Simulation summary

Ca₂Hf₂S₃O₃ (Fmm2) (at the lattice parameters of Ca₂Ti₂S₃O₃) was studied in LDA, where its calculated smallest direct gap equals 1.967 eV.
As measured, unstrained CdO (Fm-3m) has a smallest direct gap of 2.28 eV. Within HSE03, rock-salt CdO (ε = +2.25% along [001], all other strain components zero) is found to have a calculated smallest direct gap of 1.755 eV.
Ba₆MoWO₁₂ (R-3) (-1% (10-10) biaxial strain) was studied in PBEsol, where its calculated smallest direct gap equals 2.651 eV.
Zn₂As₂O₇ (P-1) was studied in HSE06, where its calculated smallest direct gap equals 4.364 eV and its median energy of the optical transitions equals 11.61 eV.